Computed values

* Au$_{2}$Ge (Fm$\bar{3}$m), on the lattice of Au2Si: r²SCAN bulk modulus 164 GPa
* BaTi$_{2}$AlO$_{6}$ (Cm), +2% uniaxial strain along [001]: MACE-MPA-0 (machine-learned potential) energy relative to the unstrained cell 3.617 meV/atom, uniaxial stress, positive in tension 4.988 GPa
* C16H22Br6F2N2Pb (P-1): rVV10 (remark: doubtful: two programs disagree under rVV10) mean electron mass 2.37 m_e
* V3Ta2Al (P4/mmm): r²SCAN+rVV10 energy of formation -0.08 eV/atom
* Y$_{3}$InAlN$_{5}$ (R3m), on the lattice of Sc3InAlN5: DFT-LDA mean electron mass 0.37 m_e
* Hf4AgIn3 (I4/mmm), +2% biaxial strain in the (100) plane: r²SCAN volume 21.1 Å³/atom
* Ge$_{3}$AsO$_{4}$F$_{3}$ (R3): r²SCAN+rVV10 density 3.912 g/cm³, mean distance to the nearest neighbour 1.800 Å, lattice constant a 11.51 Å, lattice constant c 4.592 Å, mean distance from the As site to its 4 nearest neighbours 1.695 Å
* Pb$_{3}$ZnTe$_{4}$ (P$\bar{4}$3m): DFT-LDA volume 39.7 Å³/atom
* AgGaSe2 (Ibam): rev-vdW-DF2 energy of formation -0.33 eV/atom; vs measured: AgGaSe2 (I-42d): formation enthalpy -239.4 kJ/mol (298 K, EMF)
* ordered Ge$_{0.75}$Sn$_{0.25}$C (Pm): vdW-DF2 (remark: doubtful: it includes the strain energy of another functional's geometry) energy of formation 0.97 eV/atom
* PbMgF$_{4}$ (Cmcm): r²SCAN (remark: doubtful) hole mass (harmonic mean over directions) 2.234 m_e
* ZrTiFe$_{2}$Ir$_{2}$In$_{2}$ (P$\bar{4}$m2): PET-OMat-S (machine-learned potential) volume 15.9 Å³/atom